Computed values

VLiMgO₄ (space group Cmcm, #63) by DFT (PBEsol) => mean clamped-ion dielectric constant 3.636, isotropically averaged refractive index n(λ → ∞) 1.907
H₄PF (space group P-43m, #215) by AM05 => mean clamped-ion dielectric constant 3.213, isotropically averaged refractive index n(λ → ∞) 1.793, refractive index difference n_e − n_o 0.000
MgBa₄Te₅ (space group I4/mmm, #139) by DFT (PBEsol) (remark: doubtful) => mean clamped-ion dielectric constant 6.985, isotropically averaged refractive index n(λ → ∞) 2.643
RbInSbH (space group P3m1) by r²SCAN+D3(BJ) (remark: doubtful) => mean clamped-ion dielectric constant 7.830, isotropically averaged refractive index n(λ → ∞) 2.798
Al₄CO₄ (space group Cmc2₁, #36) by r²SCAN+D4 => mean clamped-ion dielectric constant 3.143, isotropically averaged refractive index n(λ → ∞) 1.773; vs expt.: Al4CO4 (orthorhombic): refractive index = 1.985 (at 589 nm, least principal value)
FrInS2 (space group C2/c) by DFT (r2SCAN) => mean clamped-ion dielectric constant 3.661, isotropically averaged refractive index n(λ → ∞) 1.913
Al₃In₂As₄P (space group R3m, #160) by DFT (PBEsol) (remark: doubtful) => mean clamped-ion dielectric constant 10.88, directionally averaged lattice thermal conductivity κ_L at 300 K 17.33 W/mK, κ_lat ⊥ c at 300 K 20.68 W/mK, c-axis component of the lattice thermal conductivity tensor at 300 K 10.61 W/mK, mean phonon thermal conductivity κ_ph at 300 K, excluding phonon-isotope scattering 17.34 W/mK, isotropically averaged refractive index n(λ → ∞) 3.298
ZnSc₂GeO₆ (space group R3, #146) by r²SCAN+D3(BJ)-ATM => mean clamped-ion dielectric constant 4.278, isotropically averaged refractive index n(λ → ∞) 2.068, refractive index difference n_e − n_o -0.046